Task: estimate the HSE06 result for a neutral sulfur vacancy (VS) (site 6 of 8) in Cd3Hg2Zn3S8 (P3m1) (48-atom cell, from the pure elements) (remark: doubtful: it includes the strain energy of another functional's geometry).
Answer: E_f 3.76 eV

Task: estimate the SevenNet-0+D3(BJ) (machine-learned potential) result for a neutral native nitrogen interstitial (N_i) in InGa6AlN8 (F-43m) (32-atom cell, from the pure elements).
Answer: E_f 2.78 eV